DFT results

Formula  Space group  Case  Theory  Remark  Result
Zn3Se2Te  Imm2  -  MN15-L  -  hole effective mass (harmonic mean over directions) 0.290 mₑ
Cs2AlCl5  P4/mmm  -  PET-MAD-S 1.6 (machine-learned potential)  -  GH 8.45 GPa; Hill Young's modulus EH 20.84 GPa; elastic modulus C11 23.02 GPa; elastic modulus C12 1.76 GPa; elastic modulus C13 8.83 GPa; elastic modulus C33 40.49 GPa
La2CuZn  Pmm2  -  PET-OMat-S (machine-learned potential)  -  GH 14.61 GPa; Hill Young's modulus EH 38.30 GPa; isotropic Poisson ratio (VRH) 0.311; longitudinal wave speed cL in a polycrystal 2.819 km/s; S-wave velocity of the polycrystalline material 1.476 km/s; θD^el 167.7 K
In2Al4N3P3  P3m1  -  DFT-PBEsol  -  V/N 16.8 Å3/atom
Cs3F2Br  P-3m1  -3% (10-10) biaxial strain  DFT-r2SCAN  -  computed minimum direct energy gap 4.937 eV
B3AlP3As  Amm2  -  DFT-PBEsol  -  V/N 14.2 Å3/atom
MgSnO3  R32  -  DFT-r2SCAN  -  V/N 11.2 Å3/atom
ZrTi3C4  I4/mmm  -  SevenNet-l3i5 (machine-learned potential)  -  V/N 11.0 Å3/atom
Sc3ZrCu2  P4/mmm  +2.4% biaxial strain in the (001) plane, other dimensions held  DFT-r2SCAN  without LO-TO splitting  top zone-centre optical mode 211 cm-1
Ta2Sn  I4/mmm  -  r2SCAN+SOC  -  E_form -0.04 eV atom⁻¹
Ta2NbRu6Pt3  C2/m  at 6 GPa  DFT-HSE06  -  DOS within ~0.4 eV of EF 0.462 states/eV per atom
ZrN  P-62m  -  DFT (LDA)  -  DOS within ~0.2 eV of EF 0.714 states/eV per atom
FrAu3S2  P-3m1  with the lattice vectors of FrAg3S2  DFT-r2SCAN  without LO-TO splitting  top zone-centre optical mode 340 cm-1
RbTlCuAuI4  C2  uniaxially strained by -0.5% along [100]  PET-OMat-S (machine-learned potential)  -  V/N 42.9 Å3/atom
NiO  Cmcm  -  DFT-r2SCAN  -  magnetic moment per atom 0.00 μB per atom
AlCo6P4  P-6m2  -  DFT-r2SCAN  -  DOS within ~0.4 eV of EF 0.575 states/eV per atom
Ge3Te4  R-3m  -  rVV10  doubtful  DOS within ~0.2 eV of EF 0.641 states/eV per atom
LiAgCu  Imm2  -  SOGGA  -  DOS within ~0.2 eV of EF 0.269 states/eV per atom
NbF4  I4/mmm  +1% uniaxial strain along [100]  vdW-DF-cx  -  DOS within ~0.2 eV of EF 0.684 states/eV per atom; E_strain 1.105 meV per atom; uniaxial stress σ (positive in tension) 2.863 GPa
Sc3Zn2Ga  P-3m1  -0.8% (0001) biaxial strain  DFT-HSE06  -  V/N 18.5 Å3/atom
Cs2KAc3Te6  C2/m  -  DFT-HSE06  -  V/N 45.1 Å3/atom
Cu2SnGeP4  I-4  -  MACE-MPA-0 (machine-learned potential)  without LO-TO splitting  top zone-centre optical mode 282 cm-1
MgLuNO  Pmc21  with the lattice vectors of MgLaNO  DD-r2SCANH  -  computed minimum direct energy gap 3.543 eV
HfSnGe2O8  Imm2  -  DFT-PBEsol  -  V/N 10.9 Å3/atom
Zn2OCl2  P-3m1  -  rVV10  -  E_form -1.23 eV atom⁻¹
Sc2S3  Immm  -  DFT-PBEsol  -  GH 38.86 GPa; Hill Young's modulus EH 96.49 GPa; isotropic Poisson ratio (VRH) 0.241; longitudinal wave speed cL in a polycrystal 6.193 km/s; S-wave velocity of the polycrystalline material 3.616 km/s
Mg2Zn2S3Se  Pm  +0.8% uniaxial strain along [010]  DFT-r2SCAN  -  lowest zone-center optical phonon frequency (negative if imaginary) 67.43 cm-1; average high-frequency dielectric constant 4.700; n_avg (long-wavelength limit, mean over directions) 2.168
GaSeBr  P21/m  with the lattice vectors of GaSeCl  r2SCAN+D3(BJ)  -  mean nearest-neighbour (NN) spacing 2.322 Å; average first-shell bond length around the Br site 2.267 Å
Zr3AlC  Pm-3m  -  DFT (LDA)  -  E_form -0.57 eV atom⁻¹
LiAlSnS4  I-4  -  r2SCAN+SOC  -  E_form -1.04 eV atom⁻¹
Ga4Al3N7  R3m  -  PET-OMAD-S (machine-learned potential)  -  V/N 11.0 Å3/atom
Sr3ZnO4  Cmmm  -  MACE-MPA-0 (machine-learned potential)  -  E_form -2.38 eV atom⁻¹